| Crystal | Theory | Remark | Result |
|---|---|---|---|
| a single Co adatom on Ru(0001) with Ta in a quarter of its top layer | transition-state theory on PBEsol with r2SCAN+rVV10's prefactor | not checked against measurements; the added element's arrangement is assumed | rate per path of hopping in the easiest direction (25 °C) 330 s⁻¹; rate per path of hopping in the easiest direction (100 °C) 34000 s⁻¹; rate per path of hopping in the easiest direction (250 °C) 6.5e+06 s⁻¹; rate per path of hopping in the easiest direction (400 °C) 1.2e+08 s⁻¹ |
| single Ru adatom on Ag-substituted Mo(110) (Ag in 1/4 of the top layer) | transition-state theory on RPBE with r2SCAN+rVV10's prefactor | not checked against measurements; the adatom is metastable, as it's lower once it enters or rearranges the surface; the added element's arrangement is assumed | rate per path of hopping in the easiest direction (25 °C) 1.1e-16 s⁻¹; rate per path of hopping in the easiest direction (100 °C) 5.8e-11 s⁻¹; rate per path of hopping in the easiest direction (250 °C) 0.00020 s⁻¹; rate per path of hopping in the easiest direction (400 °C) 0.82 s⁻¹ |
| a single Ta adatom on bare TiN(100) | transition-state theory on r2SCAN+rVV10 | this method missed its lab check on barriers; the program warned about an electronic state | rate per path of hopping in the easiest direction (25 °C) 13000 s⁻¹; rate per path of hopping in the easiest direction (100 °C) 530000 s⁻¹; rate per path of hopping in the easiest direction (250 °C) 3.8e+07 s⁻¹; rate per path of hopping in the easiest direction (400 °C) 4e+08 s⁻¹ |
| a single Ir adatom on Ir(111) with Pd in a quarter of its top layer | transition-state theory on r2SCAN+rVV10 | not checked against measurements; the added element's arrangement is assumed | rate per path of hopping in the easiest direction (25 °C) 9.3e-10 s⁻¹; rate per path of hopping in the easiest direction (100 °C) 2e-05 s⁻¹; rate per path of hopping in the easiest direction (250 °C) 1.7 s⁻¹; rate per path of hopping in the easiest direction (400 °C) 910 s⁻¹ |
| a single Ti adatom on bare TiC(100) | transition-state theory on r2SCAN+rVV10 | this method missed its lab check on barriers | rate per path of hopping in the easiest direction (25 °C) 240000 s⁻¹; rate per path of hopping in the easiest direction (100 °C) 7.6e+06 s⁻¹; rate per path of hopping in the easiest direction (250 °C) 4e+08 s⁻¹; rate per path of hopping in the easiest direction (400 °C) 3.6e+09 s⁻¹ |
| single Ru adatom on Cu-substituted Ta(110) (Cu in 1/4 of the top layer) | transition-state theory on PBEsol with r2SCAN+rVV10's prefactor | not checked against measurements; the added element's arrangement is assumed | rate per path of hopping in the easiest direction (25 °C) 2e-06 s⁻¹; rate per path of hopping in the easiest direction (100 °C) 0.0092 s⁻¹; rate per path of hopping in the easiest direction (250 °C) 140 s⁻¹; rate per path of hopping in the easiest direction (400 °C) 28000 s⁻¹ |
| a single Mo adatom on Cu(100) with Co in a quarter of its top layer | transition-state theory on r2SCAN+rVV10 with PBEsol's prefactor | not checked against measurements; functionals disagree on its spin; the added element's arrangement is assumed | rate per path of hopping in the easiest direction (25 °C) 31000 s⁻¹; rate per path of hopping in the easiest direction (100 °C) 1.5e+06 s⁻¹; rate per path of hopping in the easiest direction (250 °C) 1.2e+08 s⁻¹; rate per path of hopping in the easiest direction (400 °C) 1.3e+09 s⁻¹ |
| single Cu adatom on Mo-substituted W(110) (Mo in 1/4 of the top layer) | transition-state theory on PBEsol with r2SCAN+rVV10's prefactor | not checked against measurements; the added element's arrangement is assumed | rate per path of hopping in the easiest direction (25 °C) 540000 s⁻¹; rate per path of hopping in the easiest direction (100 °C) 1.1e+07 s⁻¹; rate per path of hopping in the easiest direction (250 °C) 3.4e+08 s⁻¹; rate per path of hopping in the easiest direction (400 °C) 2.3e+09 s⁻¹ |
| Ir on graphene (one adsorbed atom) | transition-state theory on PBEsol with r2SCAN+rVV10's prefactor | the same calculation in r2SCAN+rVV10 missed its lab check on barriers; only a scale, as the barrier is under 3 kT | rate per path of hopping in the easiest direction (25 °C) 1.2e+11 s⁻¹; rate per path of hopping in the easiest direction (100 °C) 1.9e+11 s⁻¹; rate per path of hopping in the easiest direction (250 °C) 3.3e+11 s⁻¹; rate per path of hopping in the easiest direction (400 °C) 4.5e+11 s⁻¹ |
| Cu/InP(110) (single adatom, bare surface) | transition-state theory on PBEsol with r2SCAN+rVV10's prefactor | the same calculation in r2SCAN+rVV10 missed its lab check on barriers; the prefactor is assumed, and may be tenfold off | rate per path of hopping in the easiest direction (25 °C) 1.6e+06 s⁻¹; rate per path of hopping in the easiest direction (100 °C) 2.7e+07 s⁻¹; rate per path of hopping in the easiest direction (250 °C) 6.5e+08 s⁻¹; rate per path of hopping in the easiest direction (400 °C) 3.8e+09 s⁻¹ |
| single copper adatom supported on monolayer PtSe<sub>2</sub> in the 1T phase | transition-state theory on rev-vdW-DF2 with r2SCAN+rVV10's prefactor | the same calculation in r2SCAN+rVV10 missed its lab check on barriers | rate per path of hopping in the easiest direction (25 °C) 1.1e+10 s⁻¹; rate per path of hopping in the easiest direction (100 °C) 3.1e+10 s⁻¹ |
| a single Al adatom on bare β-Mo2N(001) | transition-state theory on rev-vdW-DF2 | the same calculation in r2SCAN+rVV10 missed its lab check on barriers | rate per path of hopping in the easiest direction (25 °C) 0.11 s⁻¹; rate per path of hopping in the easiest direction (100 °C) 64 s⁻¹; rate per path of hopping in the easiest direction (250 °C) 93000 s⁻¹; rate per path of hopping in the easiest direction (400 °C) 5.3e+06 s⁻¹ |